Q: What does HSE give for the (-212) twin boundary in monoclinic HfO2 (remark: not checked against measurements; the cut leaves faces that lie above the crystal's plain ones; may depend on the cell's size)?
A: The work of separation into two free surfaces is 1.80 J/m^2.

Q: What does r²SCAN give for the Σ57 (871)[-111] symmetric tilt grain boundary in bcc Ta (remark: not checked against measurements; may depend on the cell's size)?
A: The work of separation into two free surfaces is 4.46 J/m^2.

Task: estimate the RPBE result for the Σ21 (4-21)[11-2] symmetric tilt grain boundary in rock-salt TiN (remark: not checked against measurements).
Answer: work of separation into two free surfaces 2.11 J/m^2

Q: What does RPBE give for (22-41)[1-100] STGB in hcp Ru (remark: not checked against measurements)?
A: The work of separation into two free surfaces is 4.51 J/m^2.

Q: What does GGA-PBEsol give for the Σ5 (430)/(100)[001] asymmetric tilt grain boundary in fluorite NiSi2 (remark: not checked against measurements)?
A: The work of separation into two free surfaces is 2.15 J/m^2.

Q: What does GGA-PBEsol give for (10-13)[1-210] STGB in hcp Os (remark: not checked against measurements)?
A: The work of separation into two free surfaces is 7.29 J/m^2.

Q: What does r²SCAN give for the Σ55 (756)[11-2] symmetric tilt grain boundary in bcc Mo (remark: not checked against measurements)?
A: The work of separation into two free surfaces is 4.43 J/m^2.

Task: estimate the RPBE result for the Σ89 (850)[001] symmetric tilt grain boundary in fcc Al (remark: not checked against measurements).
Answer: work of separation into two free surfaces 1.41 J/m^2

Q: What does r²SCAN give for the Σ31 (51-60) twin boundary in WC-type TaN (remark: not checked against measurements; a lower structure may exist)?
A: The work of separation into two free surfaces is 3.74 J/m^2.

Q: What does RPBE give for the Σ3 [1-10] (441)/(225) asymmetric tilt boundary in CsCl-type NiAl (remark: not checked against measurements; a lower structure may exist; the cut leaves faces that lie above the crystal's plain ones)?
A: The work of separation into two free surfaces is 3.00 J/m^2.

Task: estimate the GGA-PBEsol result for the hcp Ru(0001) / 7.3 Cl atoms per nm² / CsCl-type NiAl(110) junction (listed from the bottom up, matched at 13:7 surface cells, strained by up to 1.1%, close-packed rows parallel) (remark: the same calculation in r2SCAN missed its lab check; an idealized interface; the parted faces rebuild; a lower structure may exist).
Answer: work of separation for the easiest cleavage plane 1.20 J/m^2

Task: estimate the RPBE result for the bcc Mo(110) / 7.2 N atoms per nm² / hcp Ru(0001) junction (listed from the bottom up, matched at 14:15 surface cells, strained by up to 1.4%, each crystal's close-packed rows turned from the last one's by 11°) (remark: the same calculation in r2SCAN missed its lab check; an idealized interface; the parted faces rebuild).
Answer: work of separation for the easiest cleavage plane 3.08 J/m^2